Computed values

## Na2HgIn3 (Pmm2)
r²SCAN results
shortest Hg–In bond length: 2.88 angstrom
nearest-neighbour In–In distance: 2.92 angstrom
shortest Na–In bond length: 3.32 angstrom
shortest Na–Hg bond length: 3.33 angstrom

## Rh₂PdTe₄ (C2/m, no. 12)
r²SCAN results
stiffness coefficient c46: -0.2 GPa